DFT results

TiO₂ [C2, No. 5], N at the O position (site 3 of 5), 1 in 16 | SevenNet-l3i5 (machine-learned potential) | substitution energy: 4.67 eV
SnGe [R-3m, No. 166], (0001) surface plane, 7.1 Å film, hydrogen-capped | PBE+D3 | EA: 4.44 eV
TaNiAl₂ [I-4m2, No. 119] | LDA | density of states N(E) averaged over approximately EF ± 0.2 eV: 0.757 states/eV per atom | average band velocity magnitude at EF: 3.168 10⁵ m/s
ZnSnAs₂ [P3m1, No. 156] | PBE | softest optical mode frequency at q = 0 (negative if unstable): 40.98 1/cm
CoPtNi [Imm2, No. 44], (100) surface plane, 4.0 Å film | PBE | surface formation energy: 2.10 J/m²
BaSnS₂ [P2₁/c, No. 14], (010) surface plane, 6.0 Å film | HSE06@PBE | calculated bandgap: 2.66 eV; vs measured: bulk BaSnS2 (monoclinic, P21/c): band gap 2.4 eV
CoNiCu₂Al₆ [P3m1, No. 156], Au at the Cu position (next to 8 Al and 3 Co), 1 in 6 | LDA (remark: doubtful: it includes the strain energy of another functional's geometry) | substitution energy: -0.28 eV
Li₂TaNbO₆ [R3, No. 146], neutral Ta-on-Li antisite (site 1 of 2), 40-atom cell, from the pure elements | PET-OMat-S+D3(BJ) (machine-learned potential) | defect formation energy: 2.52 eV
Ti₂SiGe [C2/m, No. 12], (010) surface plane, 3.6 Å film | PBEsol | density of states N(E) averaged over approximately EF ± 0.2 eV: 1.139 states/eV per atom
LaYO₃ [P3m1, No. 156], neutral O-site vacancy (site 8 of 9), 45-atom cell, from the pure elements | RPBE (remark: doubtful: it includes the strain energy of another functional's geometry) | defect formation energy: 5.99 eV
Al3Co, (111) film, about 11 Å thick, with Ag for the outermost Al | LDA | work function Φ: 5.13 eV
Si₅C [Imm2, No. 44], (100) surface plane, 3.5 Å film | PBEsol | calculated min. direct gap: 1.340 eV
Ga₄TeSe₂S [P3m1, No. 156], neutral H interstitial, 32-atom cell, from the pure elements | PET-OMat-S+D3(BJ) (machine-learned potential) | defect formation energy: 1.17 eV
ScInO₃ [R3c, No. 161] | PBE | hole effective mass (harmonic mean over directions): 1.821 mₑ
Zn₂SeTe [P3m1, No. 156], (11-20) surface plane, 4.2 Å film | HSE06@PBE | calculated bandgap: 3.60 eV; vs measured: bulk ZnSe0.5Te0.5 (alloy, F-43m): band gap 2.3 eV
In3GaP4 [R3m], neutral Ga vacancy, 32-atom cell, from the pure elements | MACE-MPA-0 (machine-learned potential) | defect formation energy: 2.83 eV